Relaxed structures from a DFT study of As on In's site at the In core of the 90° Shockley partial in InP (F-43m)

They can include metastable forms and reference structures, such as a clean host or a free molecule. Learned potentials proposed many of the starting structures, and made any amorphous part.

The defect in the dipole's cell (AsIn287P288, charge -2), relaxed in r2SCAN:
576
Lattice="20.4103 -20.5032 0.021 22.9027 20.5032 -0.0398 0 0 16.707" pbc="T T T"
P 21.226 -17.521 0.042
In 23.618 -16.659 0.039
P 16.276 -14.091 0.033
P 23.509 -14.099 0.019
In 18.692 -13.237 0.027
P 11.416 -10.664 0.035
P 18.669 -10.671 0.011
In 13.839 -9.79 0.01
In 30.687 -6.452 -0.004
In 8.963 -6.347 0.022
P 37.668 -3.893 0.019
P 8.879 -3.786 0.027
In 3.971 -2.984 0.033
P 39.738 -0.442 -0.002
P 36.878 2.934 0.023
P 7.928 2.981 0.001
In 39.284 3.844 0.011
P 17.389 6.344 -0.009
P 24.596 6.424 -0.019
P 31.885 6.358 0.029
In 34.312 7.247 0.012
In 27.022 7.267 -0.011
P 19.815 9.802 -0.006
P 27.055 9.831 -0.006
In 15.041 10.639 0.013
In 22.215 10.676 -0.012
In 29.477 10.691 0.009
P 22.175 13.234 -0.005
P 29.451 13.258 -0.004
In 17.376 14.067 -0.001
In 24.58 14.096 -0.008
P 24.463 16.652 -0.008
In 19.621 17.508 -0.003
P 3.578 -0.443 0.111
In 1.156 0.429 0.058
In 8.285 0.412 0.081
P 14.889 2.934 0.133
In 31.89 3.77 0.075
P 14.999 13.182 0.059
In 33.121 -3.057 0.189
As 14.324 0.656 0.393
P 33.817 -0.646 0.712
In 11.994 0.738 1.737
P 12.725 -3.706 1.941
P 35.974 -0.524 1.938
In 12.667 -6.292 2.035
P 27.209 -3.866 2.041
In 22.518 -2.967 2.046
In 29.609 -3.04 2.045
In 15.217 -2.86 1.979
P 29.983 -0.498 1.952
P 22.936 -0.426 2.022
P 15.706 -0.278 2.043
In 25.384 0.444 1.952
In 18.182 0.46 1.983
P 25.706 2.992 2.035
In 28.171 3.813 2.041
In 9.058 7.298 2.045
P 17.624 -17.511 2.131
In 20.028 -16.653 2.128
P 19.91 -14.094 2.111
P 27.081 -14.056 2.082
In 15.023 -13.27 2.121
In 22.314 -13.243 2.105
P 15.031 -10.682 2.104
P 22.281 -10.685 2.087
P 29.446 -10.668 2.073
In 31.862 -9.894 2.075
In 10.214 -9.761 2.125
In 17.454 -9.813 2.097
In 24.679 -9.822 2.086
P 31.849 -7.362 2.065
P 24.712 -7.268 2.067
P 10.228 -7.171 2.113
P 17.509 -7.241 2.083
In 19.939 -6.4 2.074
In 27.112 -6.42 2.064
P 5.236 -3.813 2.13
P 20.093 -3.841 2.065
In 36.507 -3.014 2.118
In 40.864 0.436 2.101
P 4.396 2.975 2.102
P 18.49 2.995 2.085
P 11.348 3.162 2.092
In 35.561 3.689 2.115
In 6.753 3.902 2.063
In 20.894 3.862 2.057
In 13.733 3.982 2.147
P 35.507 6.307 2.089
P 20.988 6.416 2.072
P 28.243 6.387 2.067
P 13.831 6.504 2.096
In 30.681 7.235 2.121
In 16.246 7.259 2.078
In 23.395 7.282 2.069
P 16.244 9.803 2.094
P 23.429 9.84 2.079
P 30.704 9.822 2.097
In 18.629 10.677 2.082
In 25.843 10.698 2.081
P 18.575 13.226 2.09
P 25.813 13.26 2.084
In 20.963 14.093 2.082
In 28.23 14.129 2.088
P 20.835 16.643 2.081
In 23.221 17.51 2.075
P 22.869 20.058 2.084
In 34.226 -6.5 2.189
In 7.658 -2.907 2.156
In 4.825 0.432 2.168
P 33.036 2.865 2.211
P 34.165 -3.973 2.309
P 7.287 -0.364 2.287
In 32.332 0.371 2.492
P 12.305 -0.43 3.992
In 28.814 0.423 4.001
In 16.295 -6.317 4.146
P 30.642 -4.073 4.112
P 23.676 -3.848 4.134
P 16.395 -3.731 4.119
In 18.882 -2.957 4.135
In 26.081 -2.986 4.127
In 11.619 -2.903 4.115
P 19.263 -0.415 4.129
P 26.425 -0.44 4.094
In 21.725 0.438 4.108
In 37.203 0.399 4.053
P 22.07 2.987 4.138
In 24.497 3.852 4.126
P 24.607 6.417 4.147
P 21.228 -17.521 4.216
In 23.624 -16.664 4.213
P 16.279 -14.098 4.203
P 23.506 -14.108 4.194
In 18.694 -13.243 4.195
In 25.897 -13.25 4.189
P 11.419 -10.677 4.205
P 18.674 -10.68 4.177
P 25.852 -10.699 4.173
In 28.247 -9.864 4.166
In 13.831 -9.762 4.182
In 21.087 -9.83 4.174
P 21.135 -7.272 4.156
P 28.245 -7.327 4.153
P 13.856 -7.171 4.156
In 30.661 -6.59 4.157
In 23.539 -6.403 4.153
In 9.025 -6.245 4.208
P 37.692 -3.873 4.206
P 9.055 -3.638 4.222
In 3.942 -2.988 4.207
P 3.562 -0.443 4.204
P 39.685 -0.434 4.173
In 1.148 0.429 4.194
P 29.355 2.943 4.154
P 14.905 3.004 4.179
P 36.87 2.962 4.195
P 7.85 3.11 4.188
In 17.3 3.848 4.17
In 39.286 3.838 4.173
In 10.21 4.001 4.209
P 31.879 6.345 4.228
P 17.402 6.402 4.175
P 10.24 6.529 4.154
In 34.312 7.231 4.177
In 12.644 7.315 4.188
In 19.799 7.264 4.165
In 27.032 7.273 4.151
P 12.64 9.845 4.17
P 19.82 9.82 4.171
P 27.075 9.845 4.162
In 15.053 10.63 4.19
In 22.218 10.686 4.169
In 29.499 10.726 4.177
P 15.024 13.164 4.23
P 22.17 13.241 4.173
P 29.505 13.309 4.171
In 17.385 14.084 4.183
In 24.572 14.097 4.17
P 24.442 16.651 4.168
In 19.644 17.529 4.171
In 14.686 0.445 4.264
In 31.864 3.754 4.294
In 32.941 -3.123 4.393
In 8.369 0.599 4.437
P 32.25 -0.633 4.974
In 10.824 0.611 5.754
P 30.193 -0.649 5.872
P 24.705 -7.277 6.243
P 17.513 -7.234 6.22
In 19.942 -6.399 6.236
In 27.107 -6.446 6.244
P 27.187 -3.896 6.22
P 20.09 -3.842 6.21
In 29.59 -3.138 6.188
In 22.514 -2.972 6.218
P 36.156 -0.455 6.203
P 22.908 -0.43 6.192
In 25.322 0.46 6.195
P 18.481 2.982 6.247
P 25.682 3.004 6.224
P 11.424 3.064 6.224
In 20.888 3.847 6.229
In 28.132 3.85 6.215
P 20.996 6.408 6.247
P 28.23 6.413 6.248
In 23.403 7.27 6.238
P 17.61 -17.513 6.309
In 20.019 -16.661 6.303
P 19.904 -14.101 6.287
P 27.075 -14.061 6.297
In 22.309 -13.252 6.283
In 15.066 -13.227 6.289
P 15.048 -10.653 6.266
P 22.276 -10.693 6.265
P 29.442 -10.658 6.267
In 31.852 -9.863 6.286
In 10.216 -9.774 6.293
In 17.469 -9.801 6.255
In 24.674 -9.83 6.258
P 31.843 -7.331 6.276
P 10.228 -7.184 6.292
In 34.237 -6.506 6.333
In 12.667 -6.304 6.275
P 5.201 -3.848 6.287
P 12.736 -3.72 6.285
In 36.495 -2.997 6.283
In 7.608 -2.924 6.292
In 15.239 -2.91 6.276
In 4.628 0.422 6.336
In 18.119 0.436 6.268
In 40.877 0.437 6.25
P 4.369 2.981 6.296
In 35.647 3.83 6.298
In 6.735 3.892 6.304
In 13.809 3.896 6.28
P 13.83 6.443 6.256
P 35.553 6.402 6.272
In 9.051 7.307 6.256
In 16.229 7.267 6.268
In 30.669 7.256 6.295
P 16.239 9.811 6.283
P 23.43 9.829 6.252
P 30.698 9.834 6.271
In 18.629 10.678 6.261
In 25.843 10.681 6.252
P 18.581 13.226 6.268
P 25.8 13.241 6.254
In 20.966 14.103 6.263
In 28.214 14.102 6.254
P 20.84 16.655 6.263
In 23.227 17.523 6.261
P 22.907 20.076 6.262
P 34.18 -3.975 6.416
P 6.996 -0.435 6.358
P 15.667 -0.378 6.428
P 33.218 2.937 6.383
In 33.783 0.428 6.728
P 10.567 -0.435 8.104
In 29.14 0.425 8.106
P 26.637 -0.43 8.188
P 18.668 -10.675 8.348
In 21.083 -9.825 8.349
P 21.131 -7.265 8.327
P 28.284 -7.27 8.341
P 13.892 -7.234 8.336
In 16.333 -6.404 8.332
In 23.54 -6.397 8.328
P 16.486 -3.853 8.304
P 30.739 -3.906 8.32
P 23.688 -3.836 8.304
In 18.928 -2.988 8.314
In 26.098 -2.955 8.298
In 11.272 -2.906 8.284
P 19.379 -0.456 8.283
In 21.775 0.444 8.287
In 37.311 0.369 8.32
P 22.071 2.994 8.32
P 29.399 2.972 8.274
In 10.284 3.906 8.324
In 17.379 3.906 8.346
In 24.492 3.867 8.315
P 17.441 6.449 8.349
P 24.598 6.423 8.334
P 10.249 6.452 8.324
In 12.651 7.264 8.349
In 19.83 7.296 8.339
In 27.023 7.264 8.342
P 12.647 9.801 8.339
P 19.836 9.845 8.349
P 27.051 9.827 8.347
In 22.235 10.698 8.343
P 22.182 13.252 8.349
In 24.586 14.104 8.347
P 24.462 16.658 8.346
P 21.217 -17.52 8.399
In 23.607 -16.657 8.401
P 16.275 -14.093 8.385
P 23.506 -14.098 8.377
In 18.692 -13.24 8.373
In 25.887 -13.203 8.371
P 11.414 -10.672 8.389
P 25.863 -10.655 8.354
In 13.839 -9.805 8.365
In 28.264 -9.815 8.353
In 30.69 -6.455 8.36
In 8.95 -6.369 8.384
P 37.67 -3.888 8.373
P 8.854 -3.813 8.388
In 3.968 -2.982 8.39
P 39.743 -0.439 8.353
In 1.148 0.43 8.416
In 8.176 0.403 8.439
P 36.877 2.933 8.377
P 7.929 2.981 8.359
P 15.002 3.116 8.365
In 31.889 3.768 8.427
In 39.283 3.842 8.365
P 31.883 6.356 8.382
In 34.31 7.241 8.365
In 15.041 10.649 8.373
In 29.473 10.681 8.363
P 14.999 13.19 8.415
P 29.439 13.245 8.351
In 17.377 14.073 8.354
In 19.623 17.512 8.351
In 33.123 -3.059 8.544
P 3.567 -0.442 8.471
In 14.525 0.605 8.537
P 33.817 -0.647 9.067
In 12.065 0.6 9.871
P 12.762 -3.717 10.291
P 29.976 -0.494 10.302
P 35.975 -0.525 10.292
P 22.991 -0.433 10.341
In 25.423 0.446 10.286
P 27.084 -14.063 10.442
P 22.275 -10.682 10.441
P 29.448 -10.674 10.433
In 17.459 -9.838 10.444
In 24.673 -9.817 10.441
P 31.851 -7.37 10.431
P 17.519 -7.275 10.427
P 24.706 -7.262 10.422
In 19.941 -6.414 10.419
In 27.106 -6.412 10.42
In 12.674 -6.296 10.392
P 20.106 -3.857 10.403
P 27.204 -3.858 10.395
In 22.525 -2.967 10.392
In 29.606 -3.036 10.398
In 15.297 -2.938 10.378
P 15.934 -0.456 10.377
In 18.301 0.417 10.403
P 11.43 3.046 10.402
P 18.51 2.979 10.425
P 25.715 2.997 10.388
In 28.176 3.817 10.393
In 6.756 3.892 10.424
In 13.795 3.943 10.44
In 20.9 3.858 10.417
P 35.504 6.302 10.444
P 21.002 6.417 10.426
P 28.245 6.39 10.421
P 13.844 6.475 10.449
In 9.063 7.291 10.405
In 16.247 7.271 10.441
In 23.405 7.283 10.426
P 23.434 9.842 10.434
In 18.63 10.683 10.44
In 25.846 10.698 10.436
P 18.576 13.232 10.446
P 25.812 13.259 10.439
In 20.964 14.096 10.438
In 28.228 14.124 10.445
P 20.835 16.647 10.436
In 23.221 17.513 10.432
P 22.872 20.061 10.448
P 17.621 -17.512 10.488
In 20.023 -16.651 10.486
P 19.905 -14.092 10.465
In 15.02 -13.277 10.475
In 22.309 -13.24 10.462
P 15.03 -10.692 10.46
In 31.866 -9.905 10.452
In 10.215 -9.764 10.48
P 10.232 -7.176 10.468
In 34.225 -6.501 10.549
P 5.229 -3.819 10.486
In 36.507 -3.015 10.474
In 7.652 -2.919 10.52
In 4.802 0.431 10.537
In 40.865 0.436 10.46
P 4.394 2.976 10.46
In 35.559 3.686 10.469
In 30.682 7.235 10.475
P 16.243 9.814 10.454
P 30.705 9.821 10.451
P 33.033 2.863 10.564
P 34.165 -3.974 10.667
P 7.252 -0.381 10.662
In 32.327 0.37 10.844
P 12.383 -0.416 12.241
In 28.815 0.427 12.357
In 37.201 0.398 12.409
P 23.502 -14.107 12.55
In 25.894 -13.249 12.541
P 18.67 -10.682 12.538
P 25.847 -10.697 12.526
In 28.242 -9.862 12.518
In 13.828 -9.768 12.538
In 21.081 -9.827 12.53
P 21.129 -7.269 12.514
P 28.239 -7.324 12.507
P 13.858 -7.182 12.512
In 30.657 -6.588 12.513
In 16.313 -6.382 12.508
In 23.532 -6.397 12.508
P 30.637 -4.071 12.466
P 16.451 -3.833 12.49
P 23.671 -3.841 12.49
In 18.906 -2.976 12.482
In 26.077 -2.977 12.482
In 11.664 -2.871 12.457
P 19.47 -0.465 12.467
P 26.426 -0.432 12.452
P 39.683 -0.436 12.529
In 14.834 0.328 12.512
In 21.861 0.44 12.456
P 14.936 2.93 12.486
P 29.356 2.947 12.509
P 22.091 2.995 12.498
P 36.867 2.961 12.55
P 7.884 3.085 12.529
In 17.309 3.824 12.51
In 39.284 3.837 12.53
In 10.262 3.945 12.489
In 24.511 3.861 12.483
P 17.408 6.385 12.523
P 24.615 6.424 12.506
P 10.258 6.483 12.492
In 34.311 7.229 12.532
In 19.798 7.259 12.513
In 27.039 7.28 12.507
P 12.649 9.793 12.535
P 19.82 9.815 12.524
P 27.08 9.85 12.519
In 22.217 10.684 12.522
In 29.504 10.732 12.532
P 22.169 13.239 12.527
P 29.513 13.315 12.525
In 17.382 14.078 12.54
In 24.572 14.096 12.525
P 24.441 16.65 12.524
In 19.641 17.526 12.527
P 21.228 -17.52 12.572
In 23.624 -16.663 12.57
P 16.277 -14.1 12.559
In 18.691 -13.244 12.553
P 11.417 -10.681 12.56
In 9.036 -6.234 12.56
P 37.691 -3.878 12.562
P 9.08 -3.629 12.569
In 3.941 -2.99 12.564
P 3.566 -0.444 12.583
In 1.151 0.43 12.561
In 31.865 3.755 12.648
P 31.878 6.345 12.583
In 12.67 7.248 12.56
In 15.048 10.62 12.552
P 15.021 13.155 12.589
In 32.937 -3.122 12.748
In 8.407 0.569 12.782
P 32.245 -0.632 13.331
In 10.907 0.585 14.044
P 30.188 -0.646 14.23
In 29.583 -3.134 14.541
In 18.187 0.355 14.5
P 19.901 -14.098 14.645
P 27.08 -14.068 14.641
In 15.065 -13.225 14.645
In 22.307 -13.248 14.638
P 15.048 -10.652 14.624
P 22.272 -10.689 14.621
P 29.444 -10.67 14.608
In 31.854 -9.874 14.63
In 10.221 -9.76 14.647
In 17.471 -9.806 14.625
In 24.669 -9.825 14.61
P 24.698 -7.272 14.598
P 31.842 -7.34 14.625
P 10.243 -7.169 14.643
P 17.518 -7.244 14.604
In 19.942 -6.397 14.6
In 27.101 -6.442 14.597
In 12.681 -6.265 14.622
P 27.18 -3.891 14.575
P 5.211 -3.843 14.639
P 20.092 -3.841 14.581
P 12.785 -3.682 14.63
In 22.515 -2.968 14.581
In 36.492 -2.999 14.638
In 7.623 -2.924 14.634
In 15.315 -2.832 14.575
P 36.152 -0.457 14.556
P 22.942 -0.43 14.585
In 40.874 0.436 14.606
In 25.345 0.464 14.571
P 18.482 2.928 14.584
P 4.387 2.98 14.643
P 11.41 3.047 14.565
P 25.69 3.009 14.584
In 13.826 3.737 14.613
In 20.872 3.837 14.582
In 6.758 3.884 14.635
In 28.137 3.855 14.572
P 13.85 6.32 14.629
P 20.989 6.397 14.598
P 28.235 6.418 14.604
P 35.553 6.402 14.628
In 16.221 7.227 14.616
In 9.057 7.291 14.581
In 23.395 7.266 14.594
P 16.234 9.777 14.639
P 23.427 9.826 14.606
P 30.705 9.842 14.626
In 18.621 10.658 14.615
In 25.841 10.682 14.607
P 18.576 13.21 14.623
P 25.803 13.242 14.608
In 20.961 14.094 14.617
In 28.219 14.106 14.606
P 20.837 16.647 14.618
In 23.224 17.519 14.616
P 22.902 20.071 14.62
P 17.61 -17.513 14.664
In 20.018 -16.659 14.66
In 34.234 -6.508 14.687
P 7.051 -0.428 14.733
P 15.794 -0.354 14.693
In 4.671 0.423 14.7
P 33.217 2.938 14.737
In 35.646 3.831 14.653
In 30.673 7.262 14.65
P 34.177 -3.977 14.77
In 33.78 0.429 15.081
P 10.729 -0.356 16.482
In 29.137 0.426 16.472
In 11.297 -2.863 16.614
P 19.351 -0.442 16.637
P 26.633 -0.429 16.571
P 29.4 2.972 16.632
In 10.264 3.932 16.648
In 25.89 -13.204 16.712
P 25.864 -10.657 16.7
In 21.083 -9.821 16.709
In 28.265 -9.821 16.694
P 21.13 -7.26 16.692
P 28.283 -7.275 16.687
P 13.891 -7.215 16.687
In 16.325 -6.362 16.694
In 23.539 -6.395 16.688
P 30.738 -3.905 16.668
P 16.468 -3.805 16.666
P 23.686 -3.835 16.669
In 18.919 -2.973 16.678
In 26.096 -2.955 16.659
In 21.752 0.443 16.655
In 37.308 0.369 16.672
P 22.064 2.993 16.673
In 17.326 3.772 16.683
In 24.486 3.867 16.669
P 10.247 6.469 16.665
In 12.658 7.246 16.675
In 19.784 7.24 16.686
P 12.65 9.785 16.679
